DFT results

compound, space group, case, theory, remark, "Seebeck coefficient (1e+18 cm⁻³ doping, 300 K) [μV/K]", "Seebeck coefficient (1e+19 cm⁻³ doping, 300 K) [μV/K]"
tetragonal Cd2OSe, I-42d, electrons in the conduction band, r2SCAN+SOC, "The undoped crystal's own electrons and holes change the coefficient by 10 μV/K or more up to 10¹⁸ per cm³ at 600 K and up to 10¹⁹ at 900 K, and the second set's often at heavier doping and lower temperature too. Those values hang on the gap, and on giving electrons and holes the same relaxation time. r2SCAN usually makes a gap too narrow. HSE06 gives these bands a gap of 0.81 eV", -163, -55